Simulation summary

Task: estimate the MACE-MPA-0 (machine-learned potential) result for W2GeSi3 (I41md) (-1% uniaxial strain along [001]).
Answer: energy relative to the unstrained cell 2.261 meV/atom and uniaxial stress, positive in tension -5.239 GPa

Task: estimate the MACE-MPA-0 (machine-learned potential) result for TiNbN2 (P4/mmm, tetragonal) (ε_[100] = +2%, uniaxial).
Answer: volume 10.3 Å³ per atom

Q: What does LDA give for wurtzite cadmium sulfide?
A: The lowest optical phonon at the zone centre (negative if imaginary) is 40.98 cm⁻¹.

Task: estimate the PBE result for B2 nickel monoaluminide (Pm-3m, cubic) (-1.5% isotropic strain within the (111) plane).
Answer: density of states within about 0.2 eV of the Fermi level 0.413 states/eV per atom, mean Fermi velocity 7.047 10⁵ m/s, energy relative to the unstrained cell 6.576 meV/atom and mean in-plane stress, positive in tension -5.821 GPa